PET-MAD-S 1.6 (machine-learned potential) run on (110)-oriented tetragonal ordered Sc0.5In0.5N surface in P4/mmm, film thickness 9.1 Å finished: E_surf = 1.12 J/m2
PBEsol run on (100)-oriented orthorhombic InAl2P3 surface in Imm2, film thickness 5.9 Å finished: electron affinity = 5.01 eV
TPSS run on monoclinic ordered Hf0.25Zr0.5Ti0.25Si in Pm (remark: doubtful: it includes the strain energy of another functional's geometry) finished: formation energy from the elements = -0.91 eV/atom
PBE run on (110)-oriented B2 ScRu surface, film thickness 4.5 Å finished: WF = 4.02 eV
r²SCAN run on monoclinic ordered Ta0.5Nb0.5Mo0.5W0.5As4 in Cm finished: average DOS within approximately ±0.4 eV of the Fermi level = 0.309 states/eV per atom, energy relative to the composition-weighted average of TaNbW2As8 and TaNbMo2As8 in their Cm forms = -0.748 meV/atom
PBE run on triclinic ScAlBr5Cl in P1 finished: formation energy from the elements = -1.44 eV/atom
PBE run on GaAlN2 in Cm, Zn substituting for Ga (site 1 of 2), 1 in 8 (remark: doubtful: the moment doesn't fit the electron count, so bands are partly filled on this k-mesh) finished: net magnetic moment of the simulation cell (spin only) = 0.608 μ_B, largest local spin magnetic moment μ_spin = 0.113 μ_B
PBEsol run on FeCoB2 in Pmc21, (010) surface, 11.7 Å film finished: average nearest-neighbor distance ⟨dNN⟩ = 1.925 angstrom, distance between the top and bottom atomic planes of the slab = 10.65 angstrom, shortest nearest-neighbor distance = 1.708 angstrom